## amorphous oxide with a metal composition of In:Ga:Zn = 1:2:1, hydroxyl's H at an O vacancy holding two H (charge +2)
LAK on r2SCAN geometries results
remark: such values missed their lab check, which had only other elements; a learned potential made the glass; some sites include a lasting rearrangement of the glass
size of the quadrupole coupling C_Q of ²H (mean over 8 sites): 0.228 MHz
size of the quadrupole coupling C_Q of ²H (lowest of 8 sites): 0.132 MHz
size of the quadrupole coupling C_Q of ²H (highest of 8 sites): 0.307 MHz
scatter (1σ) of the size of the quadrupole coupling C_Q of ²H (over 8 sites): 0.059 MHz

## amorphous Ga-Zn-O with Ga:Zn = 5:1, hydroxyl's H at interstitial H (charge -1; with two electrons trapped on metals)
LAK on r2SCAN geometries results
remark: such values missed their lab check, which had only other elements; a learned potential made the glass; some sites may ionize in a larger cell; some sites aren't minima in HSE06; most sites include a lasting rearrangement of the glass
size of the quadrupole coupling C_Q of ²H (mean over the 7 sites where its O is bonded to 1 Ga and 1 Zn): 0.275 MHz

## amorphous oxide with a metal composition of In:Ga:Zn = 4:1:1, hydroxyl's H at interstitial H (charge -1; with two electrons trapped on metals)
HSE06 on r2SCAN geometries results
remark: such values missed their lab check, which had only other elements; a learned potential made the glass; some sites may ionize in a larger cell; some sites aren't minima in HSE06; most sites include a lasting rearrangement of the glass; most sites are probably less stable than at charge +1
size of the quadrupole coupling C_Q of ²H (mean over the 7 sites where its O is bonded to 3 In): 0.248 MHz